Simulation summary

Crystal  System  Theory  Remark  Formation energy of the final state from the neutral dangling bond and gas-phase NH3 [eV]
a Ge dangling bond (backed by two Si and one Ge) near the interface of SiO2 on relaxed Si0.25Ge0.75(001)  1.4 Å into the Si0.25Ge0.75 from interface 1, total charge 0, reaction: Ge• + NH3 → Ge-NH2 + H  RPBE  one path at one site in one model; the released atom ends up bonded, not free; an end point may not be fully relaxed; the products have a lower arrangement; not checked against measurements  1.84